| compound | symmetry | functional | remark | enthalpy of formation [eV/atom] |
|---|---|---|---|---|
| IrCu₇ | P-6m2 | r²SCAN+rVV10 | doubtful: it includes the strain energy of another functional's geometry | 0.28 |
| LaInAl₂O₆ | R32 | GGA-PBEsol | - | -2.85 |
| Zr₃Pt₃Ge₂Si | P-62m | HSE | - | -1.16 |
| VMn₈ | I4/mmm | PET-OMat-S (machine-learned potential) | - | 0.00 |
| Hf3Fe | Pnma | MACE-MPA-0 (machine-learned potential) | - | -0.14 |
| SnTiPtSe₆ | P-31c | PET-OMat-S (machine-learned potential) | doubtful: it includes the strain energy of another functional's geometry | -0.56 |
| Sr₃Ta₂TiO₉ | P-3m1 | HSE | - | -3.06 |
| TiAs₄ | Cmmm | HSE06+D3(BJ) | - | -0.25 |